Computed values

AlN3Sc2, (100)-cut slab, ≈11-Å-thick layer, film plane {211} in the underlying cubic frame
functional: LDA
remark: doubtful
work function: 3.83 eV

AsCsZn (C2/m), As-site P, on 1 of 12 sublattice sites
functional: PBEsol
ΔE_sub: 0.07 eV

Ga3B2NP4 (R3m), (11-20) surface, 6.9 Å film
functional: r2SCAN
specific surface energy: 0.76 J m-2

Sn2Ta (I4/mcm), neutral Sn antisite on the Ta site, supercell size: 24 atoms
functional: r2SCAN+rVV10
D(E) averaged from about 0.4 eV below to about 0.4 eV above EF: 0.513 states/eV per atom

Ag3AuBa2Sn4 (P-4m2), Au-site Pd, on 1 of 4 sublattice sites
functional: r2SCAN
a: 4.844 Å
unit cell dimension c: 11.37 Å
average nearest-neighbor distance at the 4-coordinate dopant site: 2.715 Å
per-atom volume change ΔV/V0: -0.327 %

N2OZr2 (I4/mmm), (101) face, film 11.3 angstroms in thickness
functional: LDA
remark: doubtful: it includes the strain energy of another functional's geometry
specific surface energy: 1.17 J m-2

Pd2NiZn (P4/mmm), Al substituting for Zn, 1 in 8
functional: r2SCAN
a: 4.240 Å
unit cell dimension c: 2.953 Å
average nearest-neighbor distance at the 8-coordinate dopant site: 2.560 Å
per-atom volume change ΔV/V0: -0.031 %

C2N3Nb2Ti3 (I4/mmm), (110) face, film 8.6 angstroms in thickness
functional: PET-OMAD-S (machine-learned potential)
specific surface energy: 1.40 J m-2